Calculated properties

crystal  space group  case  functional  remark  result
diamond cubic Si  No. 227  defect pair of substitutional C and interstitial Co, charge 0, spin 1/2, about C2v symmetry, nucleus: Si with 4 Si at 2.36 to 2.44 Å, 4.7 Å from the atom with the most spin, mean of 2 alike  r²SCAN on HSE06 geometries  -  net spin within the atom's Voronoi cell -0.002 electrons
a-Ga2O3  -  Ga atom (neighbours O at 1.82, 1.87 and 1.90 Å; nearest metal Ga at 2.99 Å; 2.2 Å from the defect) with the most spin in its sphere at interstitial H (charge 0; as a hydroxyl; nearest metals Ga at 2.2 Å, Ga at 2.6 Å, Ga at 2.7 Å, Ga at 2.7 Å and Ga at 2.7 Å)  r²SCAN  not checked against measurements; a learned potential made the glass; this method's Ga and In couplings were 30 to 70% too small in two measured radicals; the isotropic part lacks core polarization; this form is never the stable one in HSE06  ⁶⁹Ga Fermi-contact hyperfine constant 3252 MHz; principal hyperfine parameter A_ii(⁶⁹Ga), smallest by absolute value 3162 MHz; ⁶⁹Ga hyperfine principal value (intermediate in magnitude) 3163 MHz; principal value of A(⁶⁹Ga) with the largest magnitude 3431 MHz
wz-GaN:Mg,Si with 8.33% Mg and 8.33% Si as percentages of all cation sites  -  zero external stress, random alloy modelled by one Ga40Mg4Si4N48 SQS, no domain walls  r²SCAN+rVV10  this method missed its lab check  piezoelectric tensor component d33 2.9 pm/V; piezoelectric tensor component d31 -1.5 pm/V; piezoelectric tensor component d15 -3.3 pm/V; clamped-film piezoelectric coefficient d33,f along c 2.13 pm/V
low-density a-InGaZnO4 (5.24 g/cm³) with interstitial H  -  S1 (168-atom structural model)  r²SCAN + transition-state theory  a learned potential made the glass; the activation energy is too high, to judge by measurements  log10 of the defect diffusion coefficient in cm²/s at 100 °C, with the Fermi level at the CBM and trapping at charge -1 -19.3; log10 of the defect diffusion coefficient in cm²/s at 200 °C, with the Fermi level at the CBM and trapping at charge -1 -15.5; log10 of the defect diffusion coefficient in cm²/s at 300 °C, with the Fermi level at the CBM and trapping at charge -1 -13.0; log10 of the defect diffusion coefficient in cm²/s at 400 °C, with the Fermi level at the CBM and trapping at charge -1 -11.3
methylated amorphous SiO2 (a model of SiOCH), with 2.8 Si-CH3 and 1.4 OH per nm²  -  reaction O-[C3H9Si]* + Ru(acac)2(CO)2 → O-Ru(acac)(CO)2* + [C3H9Si]acac (Ru(acac)2(CO)2 = bis(acetylacetonato)dicarbonylruthenium) at a full inhibitor layer of (dimethylamino)trimethylsilane (bound by SiMe3(NMe2) + H* → SiC3H9* + C2H7N; 0.7 per nm²), 1.45 nm² cell, gas at 10 Pa  transition-state theory on optB88-vdW//r²SCAN+rVV10  not checked against measurements; one patch of a glass that a learned potential made; the slab may have a lower form; with estimated vibrations  log10(net TOF / s⁻¹) at 150 °C, without competing reactions -29.5; log10(net TOF / s⁻¹) at 250 °C, without competing reactions -24.4; log10(net TOF / s⁻¹) at 350 °C, without competing reactions -21.0
Si4O5N2 on Si(001)  -  Si dangling bond (backed by three Si, a model of the Pb1 centre) with added SH near the interface, Si side of interface 2, d = 1.1 Å  TASK  one site in one model; one charge is only metastable; a lower structure may be missing; the same calculation in HSE06 missed its lab check  energy of the +1/0 charge transition level above the valence-band maximum of silicon -0.53 eV
Cu  Fm-3m  free-standing 0.72 nm thick (100) film, 4 atomic layers, with 7.8 H atoms/nm² adsorbed in an ordered layer on the top face  PBEsol on rescaled r²SCAN geometries  not checked against measurements  adsorption energy per H atom relative to ½ H2 (negative = bound, no ZPE) -0.34 eV
interstitial N at the Σ3 (112)[1-10] symmetric tilt grain boundary in CsCl-type RuAl  -  solute concentration per unit boundary area: 4.59 nm⁻²  LAK + Landauer transport  the same calculation in r2SCAN missed its lab check on pure metals' clean boundaries  change in specific resistance relative to the clean grain boundary 1.59 fΩ m²; area-specific resistance 2.29 fΩ m²; average electron reflection coefficient 75.7 %; Landauer conductance divided by cross-sectional area 0.3311 ×10¹⁵ S/m²